Task: estimate the RPBE result for Na in the symmetric tilt Σ3(111)/[1-10] GB of fcc Cu (1 solute atom per 0.66 nm²) (remark: the same calculation in r2SCAN missed its lab check).
Answer: min E_seg vs. substitutional solute in bulk Cu (E_seg < 0: segregation favored) 0.00 eV